crystal  space group  case  theory  remark  result
Ba2Pb6Se5S3  I4/mmm, tetragonal  -  DFT-r2SCAN  -  effective mass of electrons 0.17 m_0
Nb2Pd (100)  Fmmm, orthorhombic  5.4 Å film  MACE-MPA-0 (machine-learned potential)  -  E_surf 2.21 J/m2
Ir3Rh5  Pmm2, orthorhombic  neutral iridium vacancy (V_Ir) (site 1 of 2), 32-atom cell  HSEsol  -  density of states N(E) averaged over approximately EF ± 0.4 eV 0.869 states/eV per atom
orthorhombic LaInO3  -  -  SevenNet-0 (machine-learned potential)  -  heat of formation -2.55 eV atom⁻¹
ZrTiPd  P4/nmm, tetragonal  hafnium replacing zirconium (Hf_Zr), 1 in 8  DFT-r2SCAN  -  substitution energy E_sub -0.06 eV
Fe2CoGe  F-43m, cubic  rhodium replacing cobalt (Rh_Co), 1 in 8  DFT-PBEsol  -  lattice constant a 5.653 angstrom; mean dopant-site bond length (CN = 8) 2.504 angstrom; relative change in mean atomic volume 1.376 %
RbGaPH  P3m1, trigonal  neutral hydrogen vacancy (V_H), 36-atom cell, from the pure elements  DFT-r2SCAN  -  formation energy E_f 0.89 eV
In5Ga3Se4S4  P3m1  -  HSE06+D3(BJ)  -  calculated largest spacing between adjacent energy levels near the Fermi level 1.008 eV; calculated E_LUMO − E_HOMO 1.008 eV
Cu3TeS3F  R3m, rhombohedral  -  HISS  -  calculated largest spacing between adjacent energy levels near the Fermi level 2.188 eV; calculated E_LUMO − E_HOMO 2.188 eV
Ru2PtCuAl2  Cmmm  -  DFT-PBEsol  -  heat of formation -0.46 eV atom⁻¹
YScSe2 (11-20)  R3m, rhombohedral  7.6 Å film  DFT-r2SCAN  -  avg. NN distance rNN 2.653 angstrom; separation of the film's two opposite outermost atomic planes 6.245 angstrom; minimum nearest-neighbour distance 2.533 angstrom
Zn7SSe6  Imm2, orthorhombic  neutral sulfur-on-selenium antisite defect (S_Se) (site 2 of 3), 28-atom cell, from the pure elements  DFT-HSE06  doubtful: it includes the strain energy of another functional's geometry  formation energy E_f -0.20 eV
HfCuZn  P31m, trigonal  magnesium replacing zinc (Mg_Zn), 1 in 9  SCAN+rVV10  doubtful: it includes the strain energy of another functional's geometry  substitution energy E_sub 0.75 eV
Gd2Zr2O7  Fd-3m  N substituting for O (next to 4 Gd), 1 in 28  DFT-PBEsol  -  calculated largest spacing between adjacent energy levels near the Fermi level 2.335 eV; calculated E_LUMO − E_HOMO 0.000 eV
Nb5Si3  P63/mcm  Fe substituting for Si, 1 in 12  DFT-r2SCAN  -  substitution energy E_sub 2.36 eV
La8As5S3  R-3m, rhombohedral  -  DFT-HSE06  -  density of states N(E) averaged over approximately EF ± 0.4 eV 0.269 states/eV per atom
Sn5Te6  C2/m, monoclinic  -  MACE-MPA-0 (machine-learned potential)  -  bulk modulus K 26 GPa
WSeO6  R-3, rhombohedral  -  SevenNet-l3i5 (machine-learned potential)  -  enthalpy of mixing ΔH_mix from the R-3c end members WO3 and SeO3 6.285 meV/atom
Zr3SnO8  P-43m  In substituting for Zr, 1 in 12  DFT-r2SCAN  -  lattice constant a 5.147 angstrom; mean dopant-site bond length (CN = 8) 2.300 angstrom; relative change in mean atomic volume 1.088 %
SrHOI  P63mc, hexagonal  neutral hydrogen vacancy (V_H), 32-atom cell  DFT-r2SCAN  -  net spin magnetic moment per cell 1 μB; maximum local spin moment 0.876 μB
IrCo2Ag  R-3m  (11-20) surface, 4.0 Å film  DFT-PBEsol  -  E_surf 2.27 J/m2
La4AsTe3  I4/mmm, tetragonal  -  DFT-HSE06  -  density of states N(E) averaged over approximately EF ± 0.4 eV 0.429 states/eV per atom; arithmetic mean of the Voigt and Reuss shear moduli 30.61 GPa; isotropic Young's modulus in the Voigt–Reuss–Hill (VRH) scheme 78.72 GPa; elastic constant C11 155.1 GPa; elastic constant C12 17.04 GPa; elastic constant C13 15.63 GPa
Ba2In2Bi2P (010)  C2/m, monoclinic  4.3 Å film  DFT-PBEsol  -  work function φ 3.37 eV
InSe2  C2/m, monoclinic  freestanding sheet, 2 layers  HSE06+D3  -  electron affinity 4.87 eV
Bi2O2ClBr  P4mm  Hf substituting for Bi (site 2 of 2), 1 in 8  PBE0  -  calculated largest spacing between adjacent energy levels near the Fermi level 3.516 eV; calculated E_LUMO − E_HOMO 0.000 eV
La2PdAl2 (001)  C2/m, monoclinic  9.2 Å film  HISS  -  density of states N(E) averaged over approximately EF ± 0.2 eV 0.768 states/eV per atom
CoNiInSb  P21  -  DFT-r2SCAN  -  heat of formation 0.15 eV atom⁻¹
SrAg2Al2  Cmme  Cd substituting for Al (4-fold site), 1 in 12  DFT-r2SCAN  -  density of states N(E) averaged over approximately EF ± 0.4 eV 0.469 states/eV per atom
SnHg3Se4  Pmn21, orthorhombic  -  DFT-r2SCAN  -  heat of formation -0.20 eV atom⁻¹
TiPt2S2Se4  P-3m1  neutral Ti-on-Pt antisite, 36-atom cell  GFN1-xTB (tight binding)  doubtful: it relaxed to a cell whose proportions differ from the given one's by over 8%  density of states N(E) averaged over approximately EF ± 0.4 eV 1.087 states/eV per atom
TiNbMnRu  P4mm, tetragonal  -  r2SCAN+rVV10  -  density of states N(E) averaged over approximately EF ± 0.2 eV 0.286 states/eV per atom
MnCoGe  P31m  neutral Ge vacancy (next to 3 Co and 6 Mn), 27-atom cell  DFT-r2SCAN  doubtful: it relaxed to a cell whose proportions differ from the given one's by over 8%  density of states N(E) averaged over approximately EF ± 0.4 eV 0.254 states/eV per atom; DOS spin polarization near EF -1.82 %; net spin magnetic moment per cell 42.12 μB; maximum local spin moment 3.758 μB